Computed values

crystal & symmetry & method & remark & enthalpy of mixing ΔH_mix from the P-31m end members Mn2SnF6 and Fe2SnF6 [meV per atom] \\
\hline
MnFeSnF6 & C2, monoclinic & LDA & doubtful: it includes the strain energy of another functional's geometry & 37.71 \\